Simulation summary

(101) surface of α-cristobalite SiO2 with 4.9 Q³ silanols per nm², reaction O-AlMe(OiPr)* + NH3 → O-AlMe(NH2)* + iPrOH (co-reactant's ligand exchange; following O-H* + AlMe2(OiPr) → O-AlMe(OiPr)* + CH4; the grafted Al is bonded to one O and one OH of the surface), cell area 1.63 nm² by transition-state theory on RPBE//r2SCAN+rVV10 (remark: r2SCAN+rVV10 missed its lab check on barriers) -> common logarithm of the reaction rate in s⁻¹ per open site under 1 Torr of reactant gas at 100 °C -0.7, common logarithm of the reaction rate in s⁻¹ per open site under 1 Torr of reactant gas at 200 °C -0.1, common logarithm of the reaction rate in s⁻¹ per open site under 1 Torr of reactant gas at 300 °C 0.3, common logarithm of the reaction rate in s⁻¹ per open site under 1 Torr of reactant gas at 400 °C 0.6, log10(kf/s⁻¹) at 100 °C starting from the adsorbed pre-reaction complex 1.9, log10(kf/s⁻¹) at 200 °C starting from the adsorbed pre-reaction complex 4.0
Ge(111), with one H on each top Ge atom, etch step (*Ge)GeH2F + HF(g) → *GeH + GeH2F2(g) (HF breaking the last Ge-Ge back bond), 1.25 nm² cell by transition-state theory on HSE06-D3(BJ)//r2SCAN+rVV10 with a CCSD(T) cluster correction (remark: r2SCAN+rVV10 missed its lab check on barriers) -> log10 of the elementary-step rate per free surface site in s⁻¹ from the gas at p = 1 Torr and T = 25 °C -26.3, log10 of the elementary-step rate per free surface site in s⁻¹ from the gas at p = 1 Torr and T = 250 °C -13.9, log10 of the elementary-step rate per free surface site in s⁻¹ from the gas at p = 1 Torr and T = 600 °C -7.2, log₁₀[k(25 °C)/s⁻¹] for reaction from the adsorbed complex -21.9, log₁₀[k(250 °C)/s⁻¹] for reaction from the adsorbed complex -7.4, log₁₀[k(600 °C)/s⁻¹] for reaction from the adsorbed complex 0.4
GaAs(110) with adsorbed OH (one per top Ga) and H (one per top As), reaction O-H* + InMe3 → O-InMe2* + CH4 (first ligand exchange), 1.35 nm² supercell by transition-state theory on rev-vdW-DF2//r2SCAN+rVV10 (remark: r2SCAN+rVV10 missed its lab check on barriers) -> common logarithm of the barrier-crossing frequency per free site, in s⁻¹, from the gas at 1 Torr and 100 °C 2.0, common logarithm of the barrier-crossing frequency per free site, in s⁻¹, from the gas at 1 Torr and 200 °C 1.2, common logarithm of the barrier-crossing frequency per free site, in s⁻¹, from the gas at 1 Torr and 300 °C 0.8, common logarithm of the barrier-crossing frequency per free site, in s⁻¹, from the gas at 1 Torr and 400 °C 0.5, lg(k/s⁻¹), adsorbed state → TS, at 100 °C 5.0, lg(k/s⁻¹), adsorbed state → TS, at 200 °C 6.7
α-Al2O3(0001), hydroxylated, 15.3 bridging OH groups/nm², reaction O-AlMe(OiPr)* + O3 → O-AlMe(OCMe2-OOOH)* (oxidant's insertion; following O-H* + AlMe2(OiPr) → O-AlMe(OiPr)* + CH4; the grafted Al is bonded to one O and one OH of the surface), 1.37 nm² supercell by transition-state theory on HSE06-D3(BJ)//r2SCAN+rVV10 (remark: not checked against measurements; a barrierless path may exist; a higher saddle may lie on the way; a lower path may exist; a spin crossing wasn't calculated; one determinant describes ozone poorly) -> common logarithm of the barrier-crossing frequency per free site, in s⁻¹, from the gas at 1 Torr and 200 °C 3.5, common logarithm of the barrier-crossing frequency per free site, in s⁻¹, from the gas at 1 Torr and 300 °C 3.3, common logarithm of the barrier-crossing frequency per free site, in s⁻¹, from the gas at 1 Torr and 400 °C 3.2
Si(110), with one H on each top Si atom, etch step (*Si)(*SiH)Si(OH)2 + HF(g) → (*Si)SiF(OH)2 + *SiH2 (HF breaking the Si-Si chain bond; once the site has reacted with 1 H2O), 1.25 nm² cell by transition-state theory on rev-vdW-DF2//r2SCAN+rVV10 (remark: r2SCAN+rVV10 missed its lab check on barriers) -> log10 of the elementary-step rate per free surface site in s⁻¹ from the gas at p = 1 Torr and T = 25 °C -13.5, log10 of the elementary-step rate per free surface site in s⁻¹ from the gas at p = 1 Torr and T = 250 °C -6.6, log10 of the elementary-step rate per free surface site in s⁻¹ from the gas at p = 1 Torr and T = 600 °C -2.8, log₁₀[k(25 °C)/s⁻¹] for reaction from the adsorbed complex -11.7, log₁₀[k(250 °C)/s⁻¹] for reaction from the adsorbed complex -1.3, log₁₀[k(600 °C)/s⁻¹] for reaction from the adsorbed complex 4.3